Computed values

When AlGe4 (space group Cmcm, No. 63) (no spin) is calculated with r²SCAN, the density is 4.86 g/cm³, the cohesive energy is 3.81 eV/atom and the states at Fermi level is 0.092 per eV per atom.
We ran r²SCAN on Li3Y2Fe5Te10 (space group C2/m, No. 12) (remark: the magnetic order is undecided) and found that its largest atomic moment is 3.50 μB, its magnetisation is 0.00 T, its size of the spin polarisation at Fermi level is 0.00 % and its lead of parallel spins over the best other order is -52 meV per magnetic atom.
When a (100) slab of TaTcO4 (space group I41md, No. 109) is calculated with r²SCAN, the work function is 4.66 eV.
We ran r²SCAN on a (001) slab of Fe2ZnAl3 (space group I4122, No. 98) and found that its work function is 3.79 eV.